Computed values

Crystal	Symmetry	Case	Theory	Remark	Electronic density of states near the Fermi level (within about 0.4 eV) [states/eV per atom]
Cu3Ge	P-6m2	neutral Cu-on-Ge antisite, 36-atom cell	DFT-r2SCAN	doubtful	0.301